DFT results

[HSE06] BiRuSe (P21/c, No. 14): calculated band gap = 0.94 eV